Calculated properties

Crystal; Symmetry; System; Theory; Remark; Result; expt.
MnTi2PbO6; R3; -; PET-OMat-S (machine-learned potential); -; "shear modulus (Hill average) 42.98 GPa; Young's modulus (Hill average) 114.7 GPa; elastic constant C11 238.0 GPa; elastic constant C12 97.65 GPa; elastic constant C13 58.69 GPa; elastic constant C33 161.1 GPa"; -
GaAlAsSb; R3m; +1% uniaxial strain along [0001]; PBEsol; -; volume 25.9 Å³ per atom; -
rhombohedral MgGeN2; R3m; biaxial ε_∥ = +1.5%, (0001) plane; PBEsol; -; "lattice constant a 3.248 Å; lattice constant c 16.10 Å; density 4.230 g/cm³; mean distance to the nearest neighbour 1.888 Å; shortest distance from Mg to its first shell of neighbours 2.009 Å; longest distance from Mg to its first shell of neighbours 2.143 Å"; unstrained MgGeN2 (Pna21): density 4.41 g/cm³ (X-ray density, X-ray powder diffraction)
rhombohedral PdCo; R-3m; -; PBEsol; not the ground state; "density of states within about 0.4 eV of the Fermi level 1.558 states/eV per atom; largest spin moment on one atom 1.833 μB"; PdCo (phase not stated): ordered moment 1.97 μB (for Co, neutron diffraction)